compound & symmetry & case & method & remark & result \\
\hline
Ta4GaGeC2 & P-6m2 & - & SOGGA & - & volume per atom 13.9 Å³ per atom \\
Sc2Pb & P63/mmc & on the lattice of Sc2Sn & hybrid DFT (HSE06) & without LO-TO splitting & highest-frequency Γ mode without LO–TO splitting 242 cm-1 \\
Ca4Si2Se7S & Pm & - & vdW-DF & - & computed E_g (direct) 2.485 eV \\
MoSi2-type Ti2Zn & - & - & DFT-PBEsol & - & N(E) within ~0.2 eV of E_F 1.006 states/eV per atom; mean magnitude of the group velocity on the Fermi surface 2.740 10⁵ m/s \\
Rb2HfIBr5 & I4mm & - & vdW-DF3-opt1 & - & computed E_g (direct) 2.556 eV \\
KRhO2 & R3m & - & MACE-MPA-0 (machine-learned potential) & - & polycrystalline shear modulus in the Voigt-Reuss-Hill approximation 37.97 GPa; Hill-averaged Young's modulus 101.0 GPa; elastic stiffness constant C11 182.7 GPa; elastic stiffness constant C12 78.19 GPa; elastic stiffness constant C13 51.52 GPa; elastic stiffness constant C33 168.9 GPa \\
ReRh2 & Cmcm & 7.5 GPa & DFT (r2SCAN) & without LO-TO splitting & highest-frequency Γ mode without LO–TO splitting 271 cm-1 \\
iron dicarbide & Pnnm & fixed FeN2 cell & v2-sregTM & - & magnetization M 0.26 Bohr magnetons per atom \\
LiSc2AuO2Te2 & P-4m2 & - & DFT-PBEsol & - & elastic stiffness constant C33 123.1 GPa; elastic stiffness constant C44 20.26 GPa; ν (Hill average) 0.324; polycrystalline longitudinal sound velocity 4.229 km/s; transverse acoustic velocity v_T in polycrystalline form 2.159 km/s; elastic Debye temperature θ_D 278.0 K \\
BaAuSi3 & I4mm & - & hybrid DFT (HSE06) & - & computed energy band gap 0.00 eV \\
In2AlGaSe4 & C2 & on the lattice of In2AlGaS4 & hybrid DFT (HSE06) & - & N(E) within ~0.2 eV of E_F 0.027 states/eV per atom \\
ScCoNiB2 & I-4m2 & - & DFT-PBEsol & - & bulk modulus 224 GPa \\
lithium zinc arsenide & P63mc & - & DFT-PBEsol & - & elastic Debye temperature θ_D 357.1 K \\
Hf2MoVN2 & Pm & - & DFT (r2SCAN) & - & electrical resistivity at 300 K 45.4 uOhm cm \\
HfZrCSe & P63mc & fixed HfZrCS cell & DFT (r2SCAN) & - & computed energy band gap 0.00 eV \\
MgCdPbZnSe4 & I-4 & - & hybrid DFT (HSE06) & - & enthalpy of formation -0.83 eV/atom \\